oxygen vacancy (V_O) in the vicinity of the β-Ga2O3(-201)/amorphous Al2O3 interface, site 6.0 Å deep in the β-Ga2O3 layer from interface 1 / TASK (remark: one site in one model; a metastable level in HSE06; the same calculation in HSE06 missed its lab check) / ε(+2/+1) above the β-Ga2O3 valence band maximum 2.77 eV / ε(+1/0) above the β-Ga2O3 valence band maximum 2.16 eV
oxygen vacancy (V_O) in the vicinity of the β-Ga2O3(-201)/amorphous SiO2 interface, 1.0 Å into the β-Ga2O3 from interface 1, at a site bonded to 3 Ga + 1 Si / r²SCAN (remark: one site in one model; a metastable level in HSE06; the same calculation in HSE06 missed its lab check) / ε(+1/0) above the β-Ga2O3 valence band maximum 2.55 eV